Calculated properties

At the HSE06 level, BaNa₂Sb₂Sr (P-4m2) shows a formation energy per atom of -0.91 eV/atom.
At the r²SCAN+rVV10 level, Mo4WRu3 (P4/mmm) (remark: doubtful: it includes the strain energy of another functional's geometry) shows a formation energy per atom of 0.24 eV/atom.
According to optB88-vdW, IrV₃Zr₂ (R-3m) (remark: doubtful: it includes the strain energy of another functional's geometry) has a formation energy per atom of -0.45 eV/atom.
At the PBEsol level, LiRu (P-6m2) shows a formation energy per atom of 0.24 eV/atom.
According to r²SCAN-L, Cd₅HgSe₄Te₂ (P3m1) has a formation energy per atom of -0.55 eV/atom.
According to LDA, AgCa₂Sn (Fm-3m) has a formation energy per atom of -0.61 eV/atom.
According to SevenNet-0 (machine-learned potential), W2Si (P-3m1) has a formation energy per atom of -0.21 eV/atom.
At the MS2 level, CGaHfNb (P6₃mc) (remark: doubtful: it includes the strain energy of another functional's geometry) shows a formation energy per atom of -0.71 eV/atom.
According to r²SCAN, AlO₄P (I-4) has a formation energy per atom of -2.92 eV/atom. In experiments on AlO4P (phase not stated), the formation enthalpy is -1733 kJ/mol, or -2.994 eV/atom (298 K).
According to mBEEF, P₂Se (P2₁/m) (remark: doubtful: it includes the strain energy of another functional's geometry) has a formation energy per atom of 0.06 eV/atom.
At the r²SCAN+D3(BJ) level, Cd₃Mg₃S₄Se₂ (P3m1) (remark: doubtful: it includes the strain energy of another functional's geometry) shows a formation energy per atom of -1.20 eV/atom.
At the LDA level, W3B2 (P4/mbm) shows a formation energy per atom of -0.31 eV/atom.
According to revTPSS, O₆Ra₂SeZn (Fm-3m) (remark: doubtful: it includes the strain energy of another functional's geometry) has a formation energy per atom of -1.67 eV/atom.
At the RPA@r²SCAN level, KScTe2 (R-3m) shows a formation energy per atom of -1.46 eV/atom.
At the PET-OMat-S (machine-learned potential) level, Au₈HfZr (P4/m) shows a formation energy per atom of -0.44 eV/atom.
At the PET-MAD-S 1.6 (machine-learned potential) level, Ir₂MoZr₃ (Cmmm) shows a formation energy per atom of -0.68 eV/atom.
According to PET-MAD-S 1.6 (machine-learned potential), CdLa₄MgPt₄ (C2/m) has a formation energy per atom of -1.01 eV/atom.
At the BEEF-vdW level, Au2AgAl (R-3m) shows a formation energy per atom of -0.16 eV/atom.
At the r²SCAN level, HfO₅TeTiZr (P1) (remark: doubtful: it includes the strain energy of another functional's geometry) shows a formation energy per atom of -2.96 eV/atom.
At the MS-B86bl level, N₃TaW₂ (R32) shows a formation energy per atom of -0.25 eV/atom.
According to PBEsol, CaS₃Sn₂ (I4/mmm) has a formation energy per atom of -1.03 eV/atom.
According to r²SCAN, RaTiO3 (Pm-3m) (remark: doubtful: two programs disagree under PBEsol) has a formation energy per atom of -3.27 eV/atom.
According to WC, AlCo₃Mn₂ (Cmmm) (remark: doubtful: it includes the strain energy of another functional's geometry) has a formation energy per atom of -0.23 eV/atom.
At the HSE06 level, Al₂Se₅ (I4/m) shows a formation energy per atom of -0.65 eV/atom.